Computed values

hexagonal close-packed Na | LDA | density of states within about 0.2 eV of the Fermi level: 0.438 states/eV per atom | mean Fermi velocity: 10.94 10⁵ m/s
TaTi2VSi4 in Pmm2, #25, pressure: 8 GPa | LAK | density of states within about 0.2 eV of the Fermi level: 0.469 states/eV per atom
Fe3PtNi4 in R-3m, #166 | AM05 | density of states within about 0.2 eV of the Fermi level: 1.047 states/eV per atom | spin polarisation near the Fermi level: -66.88 % | largest spin moment on one atom: 2.567 μB
HfTi3Si4 in Pmmm, #47 | PBE | density of states within about 0.2 eV of the Fermi level: 0.534 states/eV per atom
CaRuO3 in I4/mcm, #140 | PBE | density of states within about 0.2 eV of the Fermi level: 0.520 states/eV per atom | spin polarisation near the Fermi level: -42.59 %
BiNbTe2 in P-3m1, #164 | revPBE | density of states within about 0.2 eV of the Fermi level: 0.939 states/eV per atom | mean Fermi velocity: 3.319 10⁵ m/s
TaWN2 in P-6m2, #187 | LDA | density of states within about 0.2 eV of the Fermi level: 0.399 states/eV per atom | mean Fermi velocity: 5.637 10⁵ m/s
Pt4CoAl3 in P3m1, #156, fixed Rh4CoAl3 cell | r2SCAN | density of states within about 0.2 eV of the Fermi level: 0.415 states/eV per atom | spin polarisation near the Fermi level: -5.62 % | largest spin moment on one atom: 1.480 μB
Zr2Nb3N5 in R-3m, on the lattice of Ti2Nb3N5 | r²SCAN+D3(BJ)-ATM | density of states within about 0.2 eV of the Fermi level: 0.373 states/eV per atom
Pd2InAs in Pmn21 | LDA | density of states within about 0.2 eV of the Fermi level: 0.277 states/eV per atom
NiCu4 in R-3m, #166, uniaxially strained by -2.4% along [0001] | AM05 | density of states within about 0.2 eV of the Fermi level: 0.472 states/eV per atom
HfMo4N5 in C2/m | PBEsol | density of states within about 0.2 eV of the Fermi level: 0.372 states/eV per atom